First-principles data

## monoclinic Ba2SrPbTe2S2 in P2/m
DFT-PBEsol results
Debye characteristic temperature from elastic data: 208.7 K

## rhombohedral ordered In0.4Al0.6As0.4Sb0.6 in R3m
DFT-PBEsol results
Debye characteristic temperature from elastic data: 262.6 K